{"compound": "Sn2Rh", "space_group": "Cmce, #64", "system": "uniaxial strain ∥ [100]: -1%", "method": "PBEsol", "remark": "doubtful: the average over energy may be far from the value at the Fermi level itself, and can even change the other way", "average DOS within approximately ±0.4 eV of the Fermi level [states/eV per atom]": 0.384}
{"compound": "BaSbAs", "space_group": "P2_1/m, #11", "method": "PBEsol", "mean atomic volume [Å³ per atom]": 31.2}
{"compound": "ZnAgKO2", "space_group": "C2/m, #12", "method": "r²SCAN", "D_calc [g/cc]": 5.225, "mean nearest-neighbour distance [Å]": 2.120, "a-axis length [Å]": 11.85, "unit-cell parameter b [Å]": 3.257, "cell parameter along the c axis [Å]": 8.848, "conventional unit-cell parameter β [°]": 114.6}
{"compound": "B4BiAsSb2", "space_group": "Amm2", "system": "-1.6% biaxial strain in the (001) plane", "method": "PET-OMat-S (machine-learned potential)", "mean atomic volume [Å³ per atom]": 17.5}
{"compound": "Sn3As4", "space_group": "P-43m, #215", "system": "P = 2 GPa", "method": "MS2", "hole effective mass (harmonic mean over directions) [m_0]": 0.342}
{"compound": "NiZr2As2", "space_group": "P6_3/mmc, #194", "method": "HSE06", "calculated VBM–CBM gap [eV]": 0.00}
{"compound": "VZr3Sb2As2", "space_group": "P-6m2, #187", "method": "PBEsol", "magnetic moment [Bohr magnetons per atom]": 0.11}
{"compound": "Ti2MgO4", "space_group": "Cmcm, #63", "system": "-3% (001) biaxial strain", "method": "GFN1-xTB (tight binding)", "average DOS within approximately ±0.4 eV of the Fermi level [states/eV per atom]": 0.919, "total energy per atom referenced to zero strain [meV per atom]": 12.41, "average in-plane normal stress (+ tensile, − compressive) [GPa]": -7.822}